Computed values

[r2SCAN + transition-state theory with a kT/h prefactor] regular arsenic-arsenic bond near the interface of Al2O3 with the arsenic-terminated (001) face of In0.5Ga0.5As, 1.2 Å into the In0.5Ga0.5As from interface 1, the upper As-terminated (001) face of In0.5Ga0.5As against Al2O3, total charge 0, reaction: among the atoms of As-As + HCl, a step that breaks As-As and As-H and forms As-As and As-H (remark: one path at one site in one model; a more direct path may be much lower; not checked against measurements): log₁₀ of the forward reaction rate (s⁻¹) including zero-point energy at 125 °C = -6.7, log₁₀ of the forward reaction rate (s⁻¹) including zero-point energy at 400 °C = 1.5, log10 of the ZPE-corrected reverse rate constant in s⁻¹ at 125 °C = -16.5, log10 of the ZPE-corrected reverse rate constant in s⁻¹ at 400 °C = -4.3